Calculations on Au4SrBa [P6/mmm, no. 191] with DFT (r2SCAN) yield a resistivity times mean free path along worst axis of 40.5 ×10⁻¹⁶ Ω m². With r2SCAN+rVV10, we obtain for TiZr4Te8 [R-3m, no. 166] an electrons per atom (filled shells, Zr 4d) of 3.0, a band centre from the Fermi level (filled shells, Zr 4d) of -3.03 eV, an electrons per atom (filled shells, Ti 3d) of 2.9, a band centre from the Fermi level (filled shells, Ti 3d) of -1.89 eV, an electrons per atom (filled shells, Te 5s) of 1.8 and a band centre from the Fermi level (filled shells, Te 5s) of -11.71 eV. With DFT (r2SCAN), we obtain for Ga4CaBa [Imm2, no. 44] a reflectance (450 nm) of 63 %, a reflectance (550 nm) of 60 %, a reflectance (633 nm) of 57 % and a reflectance (650 nm) of 57 %. Calculations on HfPr2S5 [Pnma, no. 62] with DFT (r2SCAN) yield an elastic constant (C11) of 109 GPa, an elastic constant (C12) of 75.6 GPa, an elastic constant (C13) of 38.6 GPa, an elastic constant (C22) of 168 GPa, an elastic constant (C23) of 71.6 GPa and an elastic constant (C33) of 136 GPa.